Formula & Space group & System & Method & Near-Fermi-level density of states (DOS, window half-width ≈ 0.2 eV) [states/eV per atom] & Average Fermi velocity [10⁵ m/s] \\
\hline
VWC2 & Pmm2 & -4.5% biaxial strain in the (001) plane, other dimensions held & SCAN & 0.592 & 3.466 \\